{"formula": "alpha-MoNa2O4", "xc": "r2SCAN+U", "mass density [g/cc]": 3.67, "energy above the convex hull of competing phases [meV atom⁻¹]": -100, "observed": "density = 3.6 g/cm³ (cubic, H1_1 type)"}
{"formula": "AgKMgO4Sn", "sg": "P21/c, #14", "xc": "r2SCAN+rVV10", "mass density [g/cc]": 5.56, "energy above the convex hull of competing phases [meV atom⁻¹]": 6, "atomisation energy per atom [eV/atom]": 4.46}
{"formula": "Be3Pd4Si", "sg": "Im-3m, #229", "xc": "r²SCAN", "mass density [g/cc]": 8.42, "energy above the convex hull of competing phases [meV atom⁻¹]": 51, "atomisation energy per atom [eV/atom]": 4.57, "Fermi-level density of states [per eV per atom]": 0.38}
{"formula": "CuO4V", "sg": "Pbcn, #60", "xc": "r2SCAN+U", "mass density [g/cc]": 4.26, "energy above the convex hull of competing phases [meV atom⁻¹]": 129}
{"formula": "Hf3N4", "sg": "Pbam, #55", "xc": "r²SCAN", "mass density [g/cc]": 11.84, "atomisation energy per atom [eV/atom]": 7.34, "observed": "Hf3N4 (cubic (c-Hf3N4), I-43d): density = 13.06 g/cm³"}
{"formula": "TeZn", "xc": "r2SCAN+rVV10", "mass density [g/cc]": 5.70, "energy above the convex hull of competing phases [meV atom⁻¹]": -363, "atomisation energy per atom [eV/atom]": 2.63, "observed": "density = 5.64 g/cm³ (zincblende), cohesive energy = 2.305 eV per atom"}
{"formula": "BaF6Sn", "sg": "R-3, #148", "xc": "r2SCAN+rVV10", "mass density [g/cc]": 5.40, "energy above the convex hull of competing phases [meV atom⁻¹]": -121, "atomisation energy per atom [eV/atom]": 4.77}
{"formula": "Mg22ScTb6", "sg": "R3m, #160", "xc": "r²SCAN", "mass density [g/cc]": 3.51, "energy above the convex hull of competing phases [meV atom⁻¹]": 41, "Fermi-level density of states [per eV per atom]": 0.69}